α-cristobalite SiO2(101) with 4.9 single silanols per nm², reaction O-AlMe2* + glycol → O-AlMe(OCH2CH2OH)* + CH4 (co-reactant's ligand exchange; following O-H* + AlMe3 → O-AlMe2* + CH4; the grafted Al is bonded to one O and one OH of the surface), 1.63 nm² cell by rev-vdW-DF2//r²SCAN+rVV10 (remark: r2SCAN+rVV10 missed its lab check on barriers) => E_act (adsorbed reactants → TS) 0.70 eV, E(TS) − E(separated reactants) -0.54 eV, back-reaction barrier from the surface-bound products 1.25 eV